crystal  symmetry  case  theory  computed band gap [eV]
FNa3O4  #139  -  HSEsol  0.00
Ru-Rh-In-Ga compound Ru2Rh4InGa5  #139  -  HISS  0.00
Ag2PRbS4  #121  on the lattice of Na2RbPS4  r2SCAN  1.24
BaClF  #129  -  PBEsol+SOC  5.18
B7N5Sb2  #119  -  TASK  0.00
strontium calcium silver arsenide (SrCaAgAs)  #216  -  HSE06  0.16
GeO8Ti3  #47  on the lattice of Sn3GeO8  r2SCANh  2.16
CoIr3Sb4Te4  #146  +2.4% biaxial strain in the (0001) plane, other dimensions held  GLLB-SC  0.61
Na2PtI4Br2  P-1  -  HSE06+D3(BJ)  1.67
SeSnTe  #164  +3% biaxial strain in the (0001) plane  HSE06  0.00
LuAuTe2  R-3m  on the lattice of ScAuTe2  LDA  0.28
cobalt gallium fluoride (CoGaF6)  #148  -  PBEsol  0.00